With SCAN, we obtain for monoclinic Ag1 Li1 O2 (#12) a cell volume per atom of 10.7 Å3/atom.
With PBEsol, we obtain for Ti4Ta4CrMo (P-1) an electronic density of states near the Fermi level (within about 0.2 eV) of 1.255 states/eV per atom.
Calculations on triclinic ordered Hg0.2Zn0.8Te0.2S0.8 (#1) with PET-OMAD-S (machine-learned potential) yield a cell volume per atom of 21.8 Å3/atom.
With HISS, we obtain for orthorhombic Ag1 Li1 O1 (#65) (remark: doubtful) a calculated bandgap energy of 0.77 eV.
With LDA, we obtain for trigonal I1 Ir1 Te1 (#156) (remark: doubtful: it includes the strain energy of another functional's geometry) an enthalpy of formation of -0.26 eV per atom.
With r2SCAN+D3(BJ), we obtain for rhombohedral Cu2 F6 Te1 (#148) (remark: without LO-TO splitting) a highest optical phonon frequency at Γ of 422 cm⁻¹.
Calculations on cubic Co1 Fe1 Mo1 Si1 (#216) with r²SCAN yield an electronic density of states near the Fermi level (within about 0.2 eV) of 0.582 states/eV per atom, an average Fermi velocity of 3.272 10⁵ m/s, a spin polarization P close to the Fermi level of 84.01 % and a largest atomic spin magnetic moment of 1.395 Bohr magnetons.
Calculations on orthorhombic Fe3 Mn2 (#69) (at 12 GPa) with HSE06 (remark: doubtful: the cell isn't fully relaxed) yield a calculated bandgap energy of 0.00 eV.